Co1 Cu1 Pt2 (P4/mmm) by EAM (force field) -> shear modulus (Hill average) 59.67 GPa, Young's modulus (Hill average) 163.8 GPa, elastic constant C11 311.4 GPa, elastic constant C12 147.8 GPa, elastic constant C13 193.2 GPa, elastic constant C33 239.2 GPa
Bi2 C1 F2 (P-3m1), keeping the Y2CF2 lattice by SevenNet-0 (machine-learned potential) -> shear modulus (Hill average) 29.71 GPa, Young's modulus (Hill average) 82.80 GPa, elastic constant C11 171.2 GPa, elastic constant C12 120.0 GPa, elastic constant C13 109.5 GPa, elastic constant C33 153.4 GPa
Ge1 O8 Sn3 (C222) by GGA-PBEsol -> shear modulus (Hill average) 56.10 GPa, Young's modulus (Hill average) 150.5 GPa, Poisson's ratio (Hill average) 0.341, longitudinal speed of sound in a polycrystal 6.239 km/s, transverse speed of sound in a polycrystal 3.064 km/s
C3 Ta2 V1 W1 (Cm) by PET-OMat-S (machine-learned potential) -> shear modulus (Hill average) 159.5 GPa, Young's modulus (Hill average) 398.3 GPa, Poisson's ratio (Hill average) 0.248, longitudinal speed of sound in a polycrystal 6.096 km/s, transverse speed of sound in a polycrystal 3.528 km/s, elastic Debye temperature 513.4 K
Ca1 Ga1 Ni2 (P63/mmc) by PET-OMat-S (machine-learned potential) -> shear modulus (Hill average) 29.92 GPa, Young's modulus (Hill average) 77.43 GPa, elastic constant C11 160.9 GPa, elastic constant C12 71.63 GPa, elastic constant C13 18.26 GPa, elastic constant C33 80.86 GPa
In2 Mn6 N1 (P4/mmm) by PET-OMat-S (machine-learned potential) -> shear modulus (Hill average) 45.15 GPa, Young's modulus (Hill average) 102.1 GPa, elastic constant C11 89.61 GPa, elastic constant C12 30.92 GPa, elastic constant C13 23.14 GPa, elastic constant C33 82.91 GPa
Hf6 Pt1 Sn1 (P-3) by PET-MAD-S 1.6 (machine-learned potential) -> shear modulus (Hill average) 50.97 GPa, Young's modulus (Hill average) 132.7 GPa, highest zone-centre vibration of the computed cell 197.9 cm⁻¹, energy relative to the Pm-3 order -13.33 meV/atom, Poisson's ratio (Hill average) 0.302, longitudinal speed of sound in a polycrystal 3.582 km/s
Co1 Cr1 Mn14 (P4/mmm) by MACE-MPA-0 (machine-learned potential) -> shear modulus (Hill average) 51.10 GPa, Young's modulus (Hill average) 133.6 GPa, elastic constant C11 233.6 GPa, elastic constant C12 16.93 GPa, elastic constant C13 93.76 GPa, elastic constant C33 162.6 GPa